DFT results

## CrZnLa₂O₆ in P1̄, No. 2
r²SCAN+U results
field gradient Vzz (La): -10.1 ×10²¹ V/m²
field gradient's asymmetry (La): 0.60
quadrupole coupling size (La): 50.3 MHz
highest NQR line (La): 10.4 MHz
field gradient Vzz (Zn): -1.28 ×10²¹ V/m²
field gradient's asymmetry (Zn): 0.48

## ZrAg₂Sr₂S₅ in C2/m, No. 12
r2SCAN meta-GGA results
distance to the next valence band: 0.31 eV

## Ba5Ge4 in C2/m
r2SCAN meta-GGA results
colour CIELAB (L*): 71
colour CIELAB (a*): 1
colour CIELAB (b*): 0.00
colour CIELAB (C*): 1

## C20H18O in P-1
r²SCAN+rVV10 shifted to the HSE06 gap results
refractive index at long wavelengths: 1.83
electronic permittivity: 3.35
refractive index at 589 nm: 1.89
birefringence at long wavelengths: 0.256
birefringence at 589 nm: 0.304
Abbe number: 18

## La₆AsP₂S₃ in C2/m, No. 12
r²SCAN+rVV10 results
unscreened plasma energy of free electrons: 4.09 eV
least unscreened plasma energy over polarisations: 3.96 eV
lowest plasmon: 1.55 eV
width of clear window above plasmon: 0.50 eV
sunlight absorbed by an opaque piece: 56 %
daylight through a 10 nm film: 71 %

## InPtZr₆ in Pm3̄, No. 200
r2SCAN meta-GGA results
net moment: 0.04 μB/atom

## RbAgYCl6 in C2
r²SCAN+rVV10 results
largest spin moment within a sphere: 0.40 μB

## Pm₂PrCe₃N₆ in C2/m, No. 12
r2SCAN meta-GGA results
electrons per atom (filled shells, Pm 5d): 1.5
band centre from the Fermi level (filled shells, Pm 5d): -2.67 eV
electrons per atom (filled shells, N 2p): 4.0
band centre from the Fermi level (filled shells, N 2p): -2.77 eV

## calcium magnesium oxide (CaMgO₂) in Pmmn, No. 59
r2SCAN meta-GGA results
mean Bader basin volume (Ca): 10.9 Å³
mean Bader basin volume (Mg): 4.9 Å³
mean Bader basin volume (O): 15.2 Å³

## aluminum tantalate (AlTaO₄) in Pbcn, No. 60
r²SCAN shifted to the HSE06 gap results
refractive index at long wavelengths: 2.06
electronic permittivity: 4.25
refractive index at 589 nm: 2.11
birefringence at long wavelengths: 0.064
birefringence at 589 nm: 0.077
Abbe number: 34

## CuSbF₅ in C2/c, No. 15
r²SCAN+rVV10 results
mean electron mass: 16.00 m_e

## MgCaLi₂Cl₆ in R3, No. 146
HSE06 hybrid DFT results
calculated least direct gap: 7.08 eV
calculated band gap with spin-orbit coupling: 7.05 eV